Computed values

an NbOI2-type monolayer of NbOI2, at +4% strain along the metal-oxygen chain axis with the other axis held, relaxed from a polar start by r2SCAN+rVV10 (remark: not checked against measurements) => 2D stress along the metal-oxygen chain axis, positive if tensile 2.65 N/m, 2D stress component along the axis of the halogen bridges, tensile positive 0.18 N/m
monolayer NbOCl2 (NbOI2 type), εxx = εyy = -2%, geometry optimized from a polar structure by r2SCAN (remark: not checked against measurements) => 2D stress along the metal-oxygen chain axis, positive if tensile -2.62 N/m, 2D stress component along the axis of the halogen bridges, tensile positive -1.63 N/m